Y2Ga3 (Cmcm) by PET-OMat-S (machine-learned potential) (remark: without LO-TO splitting) => highest phonon wavenumber at q = 0 (without LO–TO splitting) 269 1/cm
Ti2Pt6B (Fm-3m), on the lattice of Ti2Co6B by PBEsol => spectral reflectance at 589 nm 47.25 %, index of refraction at 589 nm 3.772, extinction coefficient at 589 nm 2.415, index of refraction at 193 nm 1.516, extinction coefficient at 193 nm 2.470
TiTaNi$_{5}$Pt (Pmm2, orthorhombic) by PET-OMat-S (machine-learned potential) => arithmetic mean of the Voigt and Reuss shear moduli 81.69 GPa, polycrystalline Young's modulus (Hill) 216.1 GPa, Poisson's ratio (Voigt–Reuss–Hill average) 0.323, polycrystalline longitudinal elastic wave velocity v$_{l}$ 5.158 km/s, transverse elastic wave velocity in the polycrystal 2.638 km/s, Debye temperature derived from elastic moduli 377.3 K
Mn$_{3}$Co$_{4}$Ga (P4/mmm, tetragonal) by BLYP => calculated E$_{g}$ 0.00 eV
Co6RuNi (Pmm2) by r2SCAN => net magnetization 1.48 Bohr magnetons per atom
ordered Mg$_{0.4}$Hg$_{0.6}$S$_{0.4}$Te$_{0.6}$ (R3m, rhombohedral) by r2SCAN => E$_{form}$ -0.56 eV/atom
TaMoIr2Co4 (Amm2) by PBEsol => minimum optical phonon frequency ω$_{min}$ at the Γ point (imaginary modes negative) 100.5 1/cm
HfZrMoS6 (P-31c) by r²SCAN+D3(BJ) (remark: doubtful: the cells may be in different spin or electronic states, so their differences needn't come from the stated change) => net magnetization 0.22 Bohr magnetons per atom